Au by DFT (r2SCAN) -> mean Bader charge on gold atoms 0.00 e